Calculated properties

Crystal; Space group; System; Functional; Result; observed
GeS2; P42/nmc; -; DFT (r2SCAN); computed energy gap 1.48 eV; GeS2 (phase not stated): band gap 3.4 eV
ZrSe₂; P2₁/c; (100) surface plane, slab thickness = 12.8 Å; MACE-MPA-0 (machine-learned potential); surface energy γ 0.32 J m-2; -
fcc Cu; -; (001) surface plane, slab thickness = 10.9 Å; EAM (force field); surface energy γ 1.35 J m-2; Cu (Fm-3m): mean surface energy 1.72 J/m² (solid at melting point)
RbVCl3; P63/mmc; S substituting for Cl, 5.56% S; DFT (r2SCAN); "net magnetic moment of the simulation cell (spin only) 17 μ_B; maximum local spin moment 2.618 μ_B"; -